Computed values

Within transition-state theory with Eckart tunneling on CCSD(T)//ωB97X-D3(BJ), the reaction of Pt(CH$_3$)$_2$(CO)$_2$ with SiH$_4$ to form Pt(SiH$_3$)(CH$_3$)(CO)$_2$ and CH$_4$ in the gas phase (remark: not checked against measurements; its basis overbinds saddles with such heavy atoms, so the barrier is probably too low) is found to have a log10 of the rate constant in cm³ molecule⁻¹ s⁻¹ (100 °C, high-pressure limit) of -26.6, a log10 of the rate constant in cm³ molecule⁻¹ s⁻¹ (200 °C, high-pressure limit) of -23.9, a log10 of the rate constant in cm³ molecule⁻¹ s⁻¹ (300 °C, high-pressure limit) of -22.0 and a log10 of the rate constant in cm³ molecule⁻¹ s⁻¹ (400 °C, high-pressure limit) of -20.7.
An O atom (neighbours Ga at 1.83 Å (which has 3 O), Zn at 1.99 Å (5 O), Zn at 2.07 Å (4 O), Zn at 2.14 Å (5 O); 2.78 Å from the defect) at interstitial H (charge -1; as H on metal; nearest metals Ga at 1.6 Å, Zn at 2.6 Å, Zn at 2.9 Å, Zn at 3.0 Å and Zn at 3.0 Å) in non-crystalline In–Ga–Zn oxide with [In]:[Ga]:[Zn] = 1:1:4 was studied in LAK ΔSCF on r²SCAN geometries (remark: not checked against measurements; a learned potential made the glass; usually not the lowest form at this charge; without the cell's charged background, about 0.2 eV higher per unit of positive charge), where its core-level O 1s binding-energy shift (relative to its element's mean in the defect-free film) equals -0.33 eV.
The band of the Si-O stretch of OH bonded to Si (mixed with the motion of the slab's own bonds; bend of OH bonded to Si; the higher in wavenumber of 2 such; 3 modes per cell) at the reacting site after the step O-H* + O-MoCl4* → (O)2MoCl3* + HCl (earlier: MoCl5 binds at O-H and loses Cl as HCl) on amorphous SiO$_2$ surface with 4.1 OH groups per nm² (1.5 nm² cell) was studied in r²SCAN+rVV10 (remark: one small patch, and a learned potential made the glass; the product may have lower forms), where its mean length of the stretching bonds equals 1.606 Å, its Cartesian force constant between the bond's two atoms (along the bond) equals 30.4 eV/Å² and its share of the named motion in the band equals 55 %.
Within r²SCAN on r²SCAN+rVV10 geometries, a C atom (bonded to H and 2 C, and to Ir of the surface; C-C 1.49 to 1.51 Å, C-surface Ir 2.08 Å; one of 2 alike) of intact adsorbed CoCp2 on pristine Ir(111) (coverage 0.98 per nm²) (remark: partly dissociated, with a bond stretched by over 18%) is found to have a Bader charge of C (ground state) of -0.07 e, a Bader charge of C (with the core hole, counting its charge) of -1.04 e, an adsorbate's gain of Bader electrons with the core hole (which overstates the charge transfer) of 0.93 and a range of the initial-state C 1s shifts over the like atoms (highest less lowest) of 0.19 eV.